vdW-DF2 predicts that Zr on a lattice site in Au (1 in 27) has a density of states within about 0.4 eV of the Fermi level of 0.393 states/eV per atom.
HSE06 predicts that ZrRh (space group Cmcm) has a density of states within about 0.4 eV of the Fermi level of 0.339 states/eV per atom.
PBEsol predicts that substitutional Al on the Sn site (5-fold site) in Ba<sub>3</sub>Au<sub>8</sub>Sn<sub>3</sub> (space group P-1) (1 in 6) has a density of states within about 0.4 eV of the Fermi level of 0.411 states/eV per atom.
r2SCAN predicts that neutral antisite Ir on the Pd sublattice (4-fold site) in Ca<sub>2</sub>IrPd<sub>3</sub>Ga<sub>4</sub> (space group P-4m2) (30-atom cell) has a density of states within about 0.4 eV of the Fermi level of 0.382 states/eV per atom.
LDA gives substitutional Hf on the Zr site (next to 12 Zn and 4 Zr) in ScZr<sub>3</sub>Zn<sub>8</sub> (space group P3m1) (1 in 9) a density of states within about 0.4 eV of the Fermi level of 0.940 states/eV per atom.
rev-vdW-DF2 predicts that Ta<sub>3</sub>MoAs<sub>3</sub>P (space group Cm) has a density of states within about 0.4 eV of the Fermi level of 0.378 states/eV per atom.
vdW-DF3-opt2 predicts that Mg<sub>2</sub>AlNb<sub>6</sub>C<sub>3</sub> (space group Cm) has a density of states within about 0.4 eV of the Fermi level of 0.474 states/eV per atom.
SOGGA gives neutral interstitial Zr in Zr<sub>2</sub>Cu<sub>2</sub>Ga<sub>3</sub> (space group P2<sub>1</sub>/m) (28-atom cell) a density of states within about 0.4 eV of the Fermi level of 0.415 states/eV per atom.
r2SCAN gives Mo<sub>4</sub>CoNi<sub>3</sub>Ge<sub>4</sub> (space group Pm) a density of states within about 0.4 eV of the Fermi level of 0.709 states/eV per atom and an energy of mixing from MoCoGe and MoNiGe in the Pnma structure of 3.871 meV/atom.
HSE12s predicts that substitutional Re on the Mo site in VMoSb<sub>4</sub> (space group Cm) (1 in 6) has a density of states within about 0.4 eV of the Fermi level of 0.304 states/eV per atom.
PBEsol+SOC predicts that substitutional Au on the Al site in γ′-Ni<sub>3</sub>Al (1 in 8) has a density of states within about 0.4 eV of the Fermi level of 1.095 states/eV per atom, a largest spin moment on one atom of 0.265 μB and a largest orbital moment on one atom, in size of 0.033 μB.
HSE06 predicts that a neutral Ga vacancy in SrAg3Ga (space group I4mm) (25-atom cell) has a density of states within about 0.4 eV of the Fermi level of 0.324 states/eV per atom.
r2SCAN gives a neutral Co-on-Ni antisite in Mo2CoNi (space group P4/mmm) (32-atom cell) a density of states within about 0.4 eV of the Fermi level of 0.760 states/eV per atom, a spin polarisation near the Fermi level of 11.15 %, a net spin moment of the cell of 7.197 μB and a largest spin moment on one atom of 1.229 μB.
PBEsol gives a neutral Ge vacancy (next to 4 Si) in ordered Si<sub>0.5</sub>Ge<sub>0.25</sub>Sn<sub>0.25</sub> (space group Pmm2) (32-atom cell) a density of states within about 0.4 eV of the Fermi level of 0.202 states/eV per atom.
HSE06 predicts that substitutional P on the Te site (site 2 of 2) in Y<sub>3</sub>SnTe<sub>2</sub> (space group C2/c) (1 in 12) has a density of states within about 0.4 eV of the Fermi level of 0.250 states/eV per atom.
r2SCAN predicts that Al substituting for Ge (4-fold site) in a sheet of Ge2Te3 (3.57% Al) has a density of states within about 0.4 eV of the Fermi level of 0.423 states/eV per atom.
PBEsol gives Sr<sub>6</sub>RhGa<sub>2</sub> (space group P31m) a density of states within about 0.4 eV of the Fermi level of 0.761 states/eV per atom.
r2SCAN predicts that substitutional Pb on the Ni site (site 2 of 2) in La<sub>4</sub>Ni<sub>3</sub>O<sub>8</sub> (space group I4/mmm) (1 in 6) has a density of states within about 0.4 eV of the Fermi level of 0.091 states/eV per atom, a spin polarisation near the Fermi level of 32.13 %, a net spin moment of the cell of 3.998 μB and a largest spin moment on one atom of 0.874 μB.
PBEsol gives neutral antisite Co on the Ni sublattice (site 4 of 7) in CoPdNi<sub>10</sub> (space group Imm2) (36-atom cell) a density of states within about 0.4 eV of the Fermi level of 1.471 states/eV per atom, a spin polarisation near the Fermi level of -68.92 %, a net spin moment of the cell of 26.43 μB and a largest spin moment on one atom of 1.813 μB.
PBEsol predicts that IrAl<sub>5</sub> (space group I4/mcm) has a density of states within about 0.4 eV of the Fermi level of 0.332 states/eV per atom.
HSE06 predicts that neutral antisite Se on the Sc sublattice (site 1 of 2) in Sc<sub>6</sub>Sb<sub>3</sub>AsSe<sub>2</sub> (space group C2/m) (36-atom cell) has a density of states within about 0.4 eV of the Fermi level of 0.307 states/eV per atom.
HSE12s predicts that TiNbMnRu (space group P4mm) has a density of states within about 0.4 eV of the Fermi level of 0.237 states/eV per atom.
HSEsol predicts that Ir<sub>4</sub>Ni (space group C2/m) has a density of states within about 0.4 eV of the Fermi level of 0.873 states/eV per atom.
r2SCAN gives NiAs-type AlP (space group P63/mmc) a density of states within about 0.4 eV of the Fermi level of 0.146 states/eV per atom.